Simulation summary

## CeCu₂P₂ (space group P3̄m1), temperature: 600, carriers: holes, doping: 21
AMSET in r2SCAN with spin-orbit coupling results
Seebeck coefficient with 10²¹ holes per cm³ at 600 K by AMSET: 195 μV/K

## Br₃CsPb (space group P6₃/mmc)
HSE06 results
computed band gap: 3.05 eV